First-principles data

Compound & Space group & Case & Theory & Remark & Si-29 contact hyperfine constant [MHz] & ²⁹Si dipolar hyperfine coupling T (A∥ = a_iso + 2T) [MHz] \\
\hline
α-quartz SiO₂ & - & selenium on the oxygen site, charge +1, spin 1/2, about C1 symmetry, nucleus: Si with 3 O at 1.58 to 1.59 Å and 1 Se at 2.28 Å, 2.28 Å from the atom with the most spin, mean of 2 alike & HSE06 hybrid DFT & the isotropic part lacks core polarization & 23.3 & 0.77 \\
4H-SiC & - & fluorine on the carbon site adjacent to a silicon vacancy, 4H polytype, charge +1, spin 1, on the hexagonal site of Si and the quasi-cubic site of C, about Cs symmetry, nucleus: Si with 4 C at 1.83 to 1.91 Å, 1.83 Å from the atom with the most spin, mean of 2 alike, the lower in isotropic coupling's size of 2 such & r2SCAN on HSE06 geometries & the isotropic part lacks core polarization & 11.8 & -0.27 \\
Si & - & substitutional copper, charge -2, spin 1/2, about Cs symmetry, nucleus: Si with 4 Si at 2.36 to 2.37 Å, 3.94 Å from the atom with the most spin, mean of 2 alike & HSE06 hybrid DFT & the isotropic part lacks core polarization & -21.9 & -3.54 \\
Si2N2O & Cmc21 & F on O's site next to a vacancy of N, charge -1, spin 1/2, about C1 symmetry, nucleus: Si with 1 O at 1.66 Å, 2 N at 1.78 to 1.81 Å and 1 Si at 2.52 Å, 3.01 Å from the atom with the most spin & HSE06 hybrid DFT & the isotropic part lacks core polarization & 27.0 & -9.54 \\
β-Si₃N₄ & - & titanium on the silicon site, charge -1, spin 1/2, about Cs symmetry, nucleus: Si with 4 N at 1.67 to 1.76 Å, 2.97 Å from the atom with the most spin & PBEsol on HSE06 geometries & the isotropic part lacks core polarization & -31.7 & -0.77 \\
α-Al₂O₃ & - & silicon on the aluminum site adjacent to the hydrogen interstitial, charge -1, spin 1/2, about C3 symmetry, nucleus: Si with 1 H at 1.41 Å and 3 O at 1.80 Å, part of the defect and with the most spin & HSE06 hybrid DFT & the isotropic part lacks core polarization & -2164 & -53.6 \\
zinc-blende SiGe & F-43m & Cu on Si's site, an ordered alloy, charge -2, spin 1/2, about Cs symmetry, nucleus: Si with 4 Ge at 2.41 Å, 2.41 Å from the atom with the most spin, mean of 2 alike & PBEsol on HSE06 geometries & the isotropic part lacks core polarization & -13.2 & -2.89 \\